Calculated properties

r²SCAN+rVV10 gives an isolated ZnO(0001) slab of 2 cation planes built from the P6_3mc wurtzite phase (2×2 cell, with 2 × (OH⁻ added on the positive face and H⁺ added on the negative face) per 36 Å² cell) (remark: not checked against measurements) a diagonal component of the surface stress tensor along the 6.46 Å cell edge (tension positive) of 0.95 N/m, a surface stress f⊥ (perpendicular to the 6.46 Å cell edge, positive for tension) of 0.83 N/m and an absolute off-diagonal component of the surface stress tensor, with one axis along the 6.46 Å cell edge of 0.01 N/m.